Computed values

TiHfSr2O6 [I4/m] by DFT (PBE) -> ⟨ε∞⟩ 5.196
TlGaSe2 [I4/mcm] by DFT (PBE) -> hole conductivity effective mass (directional harmonic mean) 0.670 mₑ
CuSi2N3 [Cmc21], (110)-oriented surface, 4.7 Å thick film by HSE06 hybrid DFT -> ionization energy 6.43 eV
AlGa2As2Sb [P3m1], (11-20)-oriented surface, 4.2 Å thick film by optB88-vdW -> EA 3.66 eV